Computed values

compound; space group; case; method; electron work function [eV]; measured
Pt₅Ca; P6/mmm; (213̄0)-oriented surface; r²SCAN; 4.31; -
MgCu2-type W₂Zr; -; (210)-oriented surface; r²SCAN; 3.74; -
Mg2PdAl3; R-3m; (11-20) surface; r²SCAN; 4.22; -
Ba₂LiNa₆; C2/m; (101̄)-oriented surface; r²SCAN+rVV10; 2.60; -
ZrNb2Fe9; R-3m; (10-14) surface; r²SCAN; 3.93; -
Zr₃Sc₂N₄; P3̄m1; (101̄3)-oriented surface; r²SCAN; 2.74; -
La₂Sb; I4/mmm; (100)-oriented surface; r²SCAN; 2.91; -
Ni₂Sc₃; P4/mbm; (201)-oriented surface, no spin; r²SCAN; 3.19; -
InAu₅Si; P4/mmm; (113)-oriented surface; r²SCAN; 4.80; -
ζ-Fe2N-type tungsten hemicarbide; -; (102)-oriented surface; r²SCAN; 4.83; W2C (phase not stated): work function = 4.58 eV (Richardson value, A = 190 A/cm2K2, thermionic emission)
Sn₂Pd₄Ca; P4₂/mnm; (301)-oriented surface; r²SCAN; 3.97; -
Y3SiS2; Immm; (105) surface; r²SCAN+rVV10; 2.90; -
CuMnLaP₂; I4̄m2; (001)-oriented surface; r²SCAN; 1.60; -
NaPd3S4; Pm-3n; (210) surface; r²SCAN; 4.57; -
Zr4TiN5; C2/m; (101) surface; r²SCAN; 2.24; -
ScGeTe₄; Cmc2₁; (010)-oriented surface; r²SCAN+D4; 5.08; -
Ni₅Th; P6/mmm; (213̄1)-oriented surface; r²SCAN; 4.01; -
Ir₂Sm₂Ge; Immm; (103)-oriented surface; r²SCAN; 3.30; -
HgIr₂Tb₂; C2/c; (101)-oriented surface; r²SCAN; 3.69; -
Au₂TiMg; Fm3̄m; (331)-oriented surface; r²SCAN; 4.04; -
Al₂Zn₂Ca; I4/mmm; (110)-oriented surface; r²SCAN; 3.91; -
Hf₃CBi; Cmcm; (130)-oriented surface; r²SCAN; 3.89; -
SrPtSn; Pnma; (210) surface; r²SCAN; 3.19; -
Bi₃CuTi₅; P6₃/mcm; (101̄0)-oriented surface; r²SCAN+rVV10; 4.25; -
WMo8; I4/mmm; (211) surface; r²SCAN; 4.22; -
Hf2Al4C5; R-3m; (0001) surface; r²SCAN; 4.14; -
CrB; Cmcm; (131) surface; r²SCAN; 4.20; CrB (Cmcm): work function = 3 eV (thermionic emission)
AcHf2N3; Immm; (105) surface; r²SCAN; 2.46; -
Chevrel phase Mo₆InS₈; -; (101̄1)-oriented surface; r²SCAN; 4.87; -
Al₂W₃C; P4₁32; (210)-oriented surface; r²SCAN; 4.43; -
ZrNb5C6; C2/m; (131) surface; r²SCAN; 3.48; -
NbS3-HP; P21/m; (10-1) surface; rev-vdW-DF2; 5.20; -